Calculated properties

According to r²SCAN+rVV10, InBi (001) (P4/nmm) on top of TaN (11-20) (P-6m2) has a separation work of 1.95 J/m², a shortest interatomic distance across the interface of 2.44 angstrom and a contact potential difference Φ(InBi) − Φ(TaN) of -0.24 eV. At the r²SCAN+rVV10 level, Cu<sub>3</sub>TaSe<sub>4</sub> (110) (P-43m) on top of ZnGa<sub>2</sub>O<sub>4</sub> (110) (Fd-3m) shows a separation work of 1.16 J/m², a shortest interatomic distance across the interface of 2.06 angstrom and an interface dipole Δ of -0.21 eV. At the r²SCAN+rVV10 level, BaAgSb (10-10) (P6<sub>3</sub>/mmc) on top of YPtSb (100) (F-43m) shows a separation work of 1.26 J/m², a shortest interatomic distance across the interface of 2.73 angstrom and an interface dipole Δ of -0.27 eV. At the r²SCAN+rVV10 level, MoC (10-10) (P-6m2) on top of Ti<sub>5</sub>Si<sub>3</sub> (10-10) (P6<sub>3</sub>/mcm) shows a separation work of 5.01 J/m², a shortest interatomic distance across the interface of 2.00 angstrom and a contact potential difference Φ(MoC) − Φ(Ti<sub>5</sub>Si<sub>3</sub>) of 1.61 eV. According to r²SCAN+rVV10, CuSe<sub>2</sub> (010) (Pnnm) on top of La<sub>2</sub>SiO<sub>5</sub> (10-1) (P2<sub>1</sub>/c) (remark: this method failed a lab check: work of separation) has a separation work of 0.46 J/m². At the r²SCAN+rVV10 level, Mg<sub>3</sub>Sb<sub>2</sub> (0001) (P-3m1) on top of HfSe<sub>2</sub> (0001) (P-3m1) shows a separation work of 0.69 J/m², a shortest interatomic distance across the interface of 2.74 angstrom and an interface dipole Δ of -2.06 eV. At the r²SCAN+rVV10 level, Ag<sub>2</sub>ZnSnS<sub>4</sub> (001) (I-42m) on top of SiGe (110) (F-43m) shows a separation work of 0.57 J/m², a shortest interatomic distance across the interface of 2.49 angstrom and an interface dipole Δ of 0.17 eV. According to r²SCAN+rVV10, TiAl (101)/ZrO2-terminated BaZrO<sub>3</sub> (001) (cubic perovskite type) (remark: this method failed a lab check: a work of adhesion's change between two substrates) has an ideal work of separation (W<sub>sep</sub>) of 1.43 J/m², a work of adhesion W<sub>ad</sub> (at most 2γ_metal) of 1.43 J/m² and a Young contact angle θ<sub>Y</sub> of 108 °. According to r²SCAN+rVV10, P-1 HfZrO4(110) [baddeleyite (110)] on R3c LiNbO3(11-20) has a separation work of 2.08 J/m², a shortest interatomic distance across the interface of 2.01 angstrom and an interface dipole Δ of -0.70 eV. At the r²SCAN+rVV10 level, K<sub>2</sub>SiF<sub>6</sub> (111) (Fm-3m) on top of InSe (0001) (P6<sub>3</sub>/mmc) shows a separation work of 0.18 J/m², a shortest interatomic distance across the interface of 3.25 angstrom and an interface dipole Δ of -0.33 eV. At the r²SCAN+rVV10 level, Pm-3m NiAl(110) on I41/amd MoB(001) shows a separation work of 3.83 J/m², a shortest interatomic distance across the interface of 2.02 angstrom and a contact potential difference Φ(NiAl) − Φ(MoB) of 0.19 eV. According to r²SCAN+rVV10, MgF<sub>2</sub> (101) (P4<sub>2</sub>/mnm) on top of CdAs<sub>2</sub> (110) (I4<sub>1</sub>22) has a separation work of 0.38 J/m², a shortest interatomic distance across the interface of 2.39 angstrom and an interface dipole Δ of -0.53 eV.